DFT results

We ran PBE+D3(BJ) on Mo3NbS6Se2 (space group Pm) and found that its average of the 6 shortest interatomic distances from the Nb site is 2.480 Å. We ran DFT-PBEsol on NbLi6AsO8 (space group P2) and found that its average of the 6 shortest interatomic distances from the Nb site is 2.005 Å. We ran PBE+D3(BJ) on TiSnNbSe6 (space group Cm) and found that its average of the 6 shortest interatomic distances from the Nb site is 2.598 Å. When TiZr2NbO8 (space group C2/m) is calculated with DFT-PBEsol, the average of the 6 shortest interatomic distances from the Nb site is 2.015 Å. We ran DFT-PBEsol on Hf2Ti3NbN6 (space group Cm) and found that its average of the 6 shortest interatomic distances from the Nb site is 2.216 Å. We ran DFT-PBE on Nb2ZrTi2N5 (space group Cm) and found that its average of the 6 shortest interatomic distances from the Nb site is 2.216 Å. We ran DFT-PBEsol on Sr2ScNbO6 (space group C2/c) and found that its average of the 6 shortest interatomic distances from the Nb site is 1.984 Å. When VNbO4 (space group P2/m) is calculated with DFT-PBE (remark: not the ground state), the average of the 6 shortest interatomic distances from the Nb site is 2.010 Å.